First-principles data

* BH₃* → BH₂* + H* on Mo(110) precovered with 10.7 O/nm², surface cell area 1.12 nm²: rev-vdW-DF2 (remark: this method missed its lab check on clean surfaces' barriers; the layer rearranges into a higher form than its reference, and a lower one may exist; the layer has a lower arrangement that the search missed) energy barrier for the surface reaction from the adsorbed initial state 0.15 eV